{"formula": "Al2GeSiO7", "sg": "Cm", "case": "(010)-oriented surface, t_film = 11.8 Å", "xc": "PBE+D3(BJ)", "ionisation energy [eV]": 7.1}
{"formula": "beryllium zinc oxide Be3ZnO4", "sg": "Amm2", "case": "(110)-oriented surface, t_film = 6.4 Å", "xc": "PBEsol", "electron affinity χ [eV]": 3.6}
{"formula": "Pt6Si2Ge", "sg": "P-6", "xc": "PBE", "DOS near EF (about ±0.4 eV) [states/eV per atom]": 0.212}
{"formula": "LaZnSbS", "sg": "P4/nmm", "case": "Zr substituting for La, 1 in 8", "xc": "AM05", "remark": "doubtful: it includes the strain energy of another functional's geometry", "ΔE_sub [eV]": 1.8}
{"formula": "Pt3Hg", "sg": "Pm-3m", "case": "(111) surface, 6.9 Å film", "xc": "WC", "remark": "doubtful: it includes the strain energy of another functional's geometry", "surface energy per unit area [J/m2]": 1.3}
{"formula": "delta-tungsten mononitride", "sg": "P-6m2", "case": "(11-20)-oriented surface, t_film = 4.3 Å", "xc": "PBEsol", "mean NN distance [Å]": 2.095, "height difference between the highest and lowest nuclei in the film [Å]": 2.685, "closest atom–atom distance [Å]": 2.071}
{"formula": "TaWMoP3", "sg": "Cm", "case": "C substituting for P (next to 1 Mo, 3 Ta and 2 W), 11.1% C", "xc": "PBE", "DOS near EF (about ±0.4 eV) [states/eV per atom]": 0.410}
{"formula": "ordered Hf0.25Ti0.75Si", "sg": "Pm", "xc": "rev-vdW-DF2", "DOS near EF (about ±0.4 eV) [states/eV per atom]": 0.397}
{"formula": "ordered Ta0.5Nb0.5Se4", "sg": "P422", "case": "(100)-oriented surface, t_film = 11.8 Å", "xc": "r²SCAN", "remark": "doubtful: it includes the strain energy of another functional's geometry", "surface energy per unit area [J/m2]": 0.1}
{"formula": "ordered In0.5Ga0.5S0.25Se0.75", "sg": "Cm", "xc": "PET-OMAD-S+D3(BJ) (machine-learned potential)", "mean atomic volume [Å³ per atom]": 24}
{"formula": "Sn6MgZnO8", "case": "sheet", "xc": "HSE06@PBE", "remark": "doubtful", "electron affinity χ [eV]": 2.0}
{"formula": "titanium tin sulfide TiSnS4", "sg": "P-3m1", "case": "v_S^{0} (next to 3 Ti), -1.2% biaxial (0001) strain, 24-atom supercell, elemental reference states", "xc": "SevenNet-l3i5+D3(BJ) (machine-learned potential)", "E_f [eV]": 2.4}